With r²SCAN+rVV10, we obtain for bis(ethylcyclopentadienyl)ruthenium adsorbed on a full inhibitor layer of 1,3-dimethylimidazol-2-ylidene (bound by IMe → C5H7N2* + ½ H2; 3.8 per nm²), less one molecule per cell, on pristine Ru(0001) (supercell area of 1.57 nm²) (remark: not checked against measurements) a molecular adsorption energy (negative if bound) of -1.02 eV.
With HSE06-D3(BJ)//r²SCAN+rVV10, we obtain for H2 adsorbed on a full inhibitor layer of 2,2,6,6-tetramethyl-3,5-heptanedione (enol) (bound by Hthd + OH* → C11H19O2* + H2O; 1.4 per nm²) on OH-terminated amorphous SiO₂ (4.1 OH nm⁻²) (supercell area of 1.45 nm²) (remark: r2SCAN+rVV10 missed its lab check on layers' densities and losses; one patch of a glass that a learned potential made; the reference surface relaxed to a lower form; the slab has a lower form) a molecular adsorption energy (negative if bound) of -0.06 eV.
Calculations on RuO4 adsorbed on a full inhibitor layer of pivalic acid (bound by tBuCOOH + NH2* → C5H9O2* + NH3; 3.4 per nm²) on a-Si₃N₄ slab terminated by NH₂ (4.3 nm⁻²) and NH (4.3 nm⁻²) (supercell area of 1.16 nm²) with optB88-vdW//r²SCAN+rVV10 (remark: not checked against measurements; its electronic state is in doubt; one patch of a glass that a learned potential made; the slab has a lower form) yield a molecular adsorption energy (negative if bound) of -0.43 eV.
With r²SCAN+rVV10, we obtain for HfCl4 adsorbed on a full inhibitor layer of isopropanol (bound by iPrOH → C3H7O* + ½ H2; 4.0 per nm²), less one molecule per cell, on pristine W(110) (supercell area of 1.48 nm²) (remark: not checked against measurements) a molecular adsorption energy (negative if bound) of -0.37 eV.